Simulation summary

According to PBEsol on HSE06 geometries, a defect pair of substitutional Pt and substitutional As (Pt_{Si}–As_{Si}) in Si-I (charge 0, spin 1/2, about Cs symmetry, nucleus: Si with 4 Si at 2.35 to 2.36 Å, 5.95 Å from the atom with the most spin, mean of 2 alike) has a N↑ − N↓ in the atom's Voronoi cell of 0.032 electrons.